Simulation summary

At the r2SCAN+rVV10 level, the Au-In-Sn-Bi compound Au3InSnBi (R3, #146) (remark: doubtful: it includes the strain energy of another functional's geometry) shows a formation energy of -0.05 eV per atom.

According to DFT (PBEsol), TlSbF8 (Amm2, #38) has a formation energy of -2.03 eV per atom.

According to RPA@r2SCAN, the strontium palladium phosphide SrPdP (P63/mmc, #194) (remark: doubtful: it includes the strain energy of another functional's geometry) has a formation energy of -1.05 eV per atom.

At the DFT (PBEsol) level, NaLi2AcBi2 (P-3m1) shows a formation energy of -0.72 eV per atom.